Simulation summary

Within r²SCAN, Ge7Si9 (Pm) is found to have a calculated largest energy gap near the Fermi level of 0.669 eV and a calculated gap between the highest occupied and lowest unoccupied levels of 0.669 eV. Neutral antisite Ru on the Cu sublattice in tetragonal Al4CuRu (I422, No. 97) (relative to the pure elements, supercell of 24 atoms) was studied in PET-OMAD-S (machine-learned potential), where its E_form equals -0.28 eV. A Te substitutional on P in orthorhombic HgCdPCl (Pmm2, No. 25) (25% Te-doped) was studied in r²SCAN, where its calculated largest energy gap near the Fermi level equals 0.645 eV and its calculated gap between the highest occupied and lowest unoccupied levels equals 0.000 eV. Within PBEsol, a thin film exposing the (11-20) face of AlHf (~8 Å thick, outermost Al replaced by Lu) is found to have a WF of 3.19 eV. monoclinic Ga2AlIn9As12 (Cm, No. 8) was studied in PBE+D3(BJ), where its mixing enthalpy with respect to R3m In3AlAs4 and R3m In3GaAs4 equals 0.645 meV atom⁻¹. Within revPBE+D3(BJ), the (001) tetragonal AlLiO2 surface (P41212, No. 92) (7.8 Å thick) (remark: doubtful: it includes the strain energy of another functional's geometry) is found to have a γ_surf of 2.23 J/m2. Within PBE+D3(BJ), a two-dimensional crystal of monoclinic W2SSe3 (P2/m, No. 10) (1-layer) is found to have a cleavage energy of 0.58 J/m2. the (110) tetragonal BiPdHf surface (I4mm, No. 107) (7.2 Å thick) was studied in PBEsol, where its calculated VBM–CBM gap equals 0.00 eV. Within PBE, the (11-20) trigonal SiGe surface (P3m1, No. 156) (7.9 Å thick hydrogen-passivated film) is found to have an EA of 3.37 eV. Within r²SCAN, trigonal VZr2N3 (P-3m1, No. 164) (remark: doubtful: it includes the strain energy of another functional's geometry) is found to have a formation energy of -1.67 eV atom⁻¹. Within LDA, neutral antisite Zn on the Mg sublattice in rhombohedral ZnMgO2 (R-3m, No. 166) (relative to the pure elements, supercell of 28 atoms) (remark: doubtful: it includes the strain energy of another functional's geometry) is found to have an E_form of 2.90 eV. Within PBE, the (110) surface of CoCuAl2 (P4/mmm) (10.2 Å film) is found to have a net magnetic moment μ of 0.11 μB/atom. Within PBE, hexagonal SnAlLi2Sr2 (P63mc, No. 186) is found to have a calculated VBM–CBM gap of 0.00 eV. orthorhombic AlCoAgO3 (Imm2, No. 44) was studied in CHGNet 0.3.0 (machine-learned potential) (remark: not the ground state), where its bulk modulus K equals 106 GPa. Within PBEsol+D3(BJ), neutral antisite Ga on the Sb sublattice (next to 2 Ga and 2 In) in orthorhombic AlGa2In5Sb8 (Amm2, No. 38) (relative to the pure elements, supercell of 32 atoms) (remark: doubtful: it includes the strain energy of another functional's geometry) is found to have an E_form of 1.32 eV. A thin film exposing the (0001) face of AuMg3 (~13 Å thick, outermost Mg replaced by Hg) was studied in PBEsol, where its calculated VBM–CBM gap equals 0.00 eV. Within LDA, orthorhombic WNbTe4 (Pmn21, No. 31) is found to have a N(E) within ~0.4 eV of EF of 0.372 states/eV per atom. Within HSE06, the (010) monoclinic Sn2SiGe3 surface (Cm, No. 8) (8.5 Å thick hydrogen-passivated film) is found to have a calculated VBM–CBM gap of 1.63 eV. monoclinic InGaO3 (Cm, No. 8) was studied in HSE06@PBE, where its calculated VBM–CBM gap equals 3.00 eV. In experiments on InGaO3 (β-Ga2O3 type, C2/m), the band gap is 3.3 eV (approximate). Within r²SCAN, Nb3C2 (P4/mbm) is found to have a density of 8.290 g cm⁻³, a mean NN distance of 2.316 angstrom, a cell length a of 6.179 angstrom, a lattice parameter c of 3.176 angstrom and an average distance from C to the nearest atom of 2.308 angstrom. Within LDA, hexagonal ZrN (P63/mmc, No. 194) is found to have a N(E) within ~0.2 eV of EF of 0.253 states/eV per atom. Within PBE+D3(BJ), Zn substituting for Al in AlGaAs2 (P4/mmm) (1 in 8) is found to have a N(E) within ~0.4 eV of EF of 0.496 states/eV per atom. A two-dimensional crystal of rhombohedral Bi2MnSe2Te2 (R-3m, No. 166) (layer count 2) was studied in LDA, where its EA equals 4.63 eV. tetragonal VTaAl2O8 (I-4, No. 82) was studied in PBEsol (remark: doubtful), where its average electron effective mass equals 4.75 m₀.